Formula, Space group, System, Functional, Remark, Result
inverse Heusler CoMn₂Si, -, -, GGA-PBEsol, -, D(E) averaged from about 0.4 eV below to about 0.4 eV above EF 0.719 states/eV per atom; spin polarization near the Fermi level 69.71 %; maximum local spin moment 2.495 Bohr magnetons
hexagonal barium nickel silicide (BaNi₂Si), P6₃/mmc, "neutral Ni vacancy (V_Ni), 32-atom cell", GGA-PBEsol, -, D(E) averaged from about 0.4 eV below to about 0.4 eV above EF 0.694 states/eV per atom
MoAl5, P6322, "Hf substituting for Mo, 1 in 8", optB86b-vdW, -, D(E) averaged from about 0.4 eV below to about 0.4 eV above EF 0.245 states/eV per atom
monoclinic Pd₃InSn₂ intermetallic, C2/m, -, HSE, -, D(E) averaged from about 0.4 eV below to about 0.4 eV above EF 0.383 states/eV per atom
cubic NiAl₇ intermetallic, Fm3̄m, -, BEEF-vdW, doubtful, D(E) averaged from about 0.4 eV below to about 0.4 eV above EF 0.465 states/eV per atom
SnSi3C, Cm, "neutral Sn vacancy (4-fold site), 30-atom cell", LDA, -, D(E) averaged from about 0.4 eV below to about 0.4 eV above EF 0.212 states/eV per atom
hexagonal titanium germanide (Ti₅Ge₃), P6₃/mcm, "Fe at the Ge position (Fe_Ge), 1 in 12", r²SCAN, -, D(E) averaged from about 0.4 eV below to about 0.4 eV above EF 0.748 states/eV per atom
HfPtGe, P31m, "Ir substituting for Pt, 1 in 9", HSE, "doubtful: the cells may differ in a second way, such as a distortion that only some of them made, so their differences needn't come from the stated change", D(E) averaged from about 0.4 eV below to about 0.4 eV above EF 0.262 states/eV per atom
Ag4GeSb3Te8, R-3m, "neutral Ag vacancy (site 2 of 2), 32-atom cell", LDA, -, D(E) averaged from about 0.4 eV below to about 0.4 eV above EF 0.343 states/eV per atom
cubic calcium silver nitride (Ca₆Ag₁₆N), Im3̄m, "neutral Ca vacancy (V_Ca), 46-atom cell", GGA-PBEsol, -, D(E) averaged from about 0.4 eV below to about 0.4 eV above EF 0.351 states/eV per atom
trigonal Al₃Ga₅N₆As₂, P3m1, -, r²SCAN+SOC, -, D(E) averaged from about 0.4 eV below to about 0.4 eV above EF 0.090 states/eV per atom
cubic ZrTiMoCu intermetallic, F4̄3m, "Mn at the Ti position (Mn_Ti), 1 in 8", optB86b-vdW, -, D(E) averaged from about 0.4 eV below to about 0.4 eV above EF 0.791 states/eV per atom; spin polarization near the Fermi level 3.75 %; M_tot per cell 4.237 Bohr magnetons; maximum local spin moment 3.122 Bohr magnetons